Relaxed structures from a DFT study of the gas-phase oxidative addition Pt(CH3)2 + HBr → PtH(CH3)2Br

They can include metastable forms and fragments. Learned potentials proposed many of the starting structures.

A free molecule (1 Br, 2 C, 7 H and 1 Pt atoms, singlet), relaxed in ωB97X-D3(BJ):
11
pbc="F F F"
Pt 0.293 0.768 0.637
Br 2.328 2.078 0.82
C -1.421 0.493 -0.419
H -1.154 0.776 -1.45
H -1.847 -0.521 -0.422
H -2.178 1.194 -0.027
C 1.044 -0.957 -0.058
H 1.647 -0.691 -0.938
H 0.256 -1.674 -0.323
H 1.689 -1.358 0.737
H -0.658 -0.108 1.443

The reactants' complex (1 Br, 2 C, 7 H and 1 Pt atoms, singlet), relaxed in ωB97X-D3(BJ):
11
pbc="F F F"
Pt -0.727 -0.44 -0.034
C 0.62 -1.156 -1.33
H 1.018 -0.368 -1.991
H 0.109 -1.911 -1.961
H 1.466 -1.649 -0.822
C 0.625 0.77 0.793
H 0.27 1.81 0.694
H 0.713 0.514 1.863
H 1.611 0.678 0.316
Br -2.591 0.309 1.58
H -3.115 1.444 0.891
